1. an O vacancy with added 2 H near the interface of amorphous Al2O3 on amorphous SiO2, 0.6 Å into the amorphous Al2O3 from interface 1: HISS (remark: one site in one model; a metastable level in HSE06; includes a wider rearrangement of the stack; the same calculation in HSE06 missed its lab check) (+2/+1) charge transition level above the VBM of amorphous Al2O3 5.61 eV, (+1/0) charge transition level above the VBM of amorphous Al2O3 2.03 eV